At the PBEsol on HSE06 geometries level, Ag on Zn's site next to N on O's site in wurtzite ZnO in P63mc (charge +3, spin 1/2, about Cs symmetry, nucleus: Zn with 3 O at 1.89 to 1.93 Å, 2.82 Å from the atom with the most spin, mean of 2 alike) (remark: the isotropic part lacks core polarization) shows a ⁶⁷Zn Fermi contact parameter a of 5.78 MHz and a ⁶⁷Zn anisotropic hyperfine constant b (A∥ = a + 2b) of 1.38 MHz.